Task: estimate the HSE06 result for cubic FeVSb (space group F-43m).
Answer: computed electronic band gap 0.0 eV